We ran PBEsol on r2SCAN+rVV10 geometries on the short-circuited TiN(111)/Pca2_1-Hf0.5Zr0.5O2(001)/TiN(111) heterostructure with each electrode terminated by its Ti plane (8 cation planes thick, ordered alloy, rock-salt TiN strained to fit the film, abrupt single-domain model, polarization counted from cubic fluorite, with W in place of all the outermost cations and 1 O added for each outermost cation at its top interface, polarized toward the top interface) (remark: not checked against measurements; sensitive to spin) and found that its E⊥ in the film (normal to the film plane, negative if opposing P) is 6.6 MV/cm.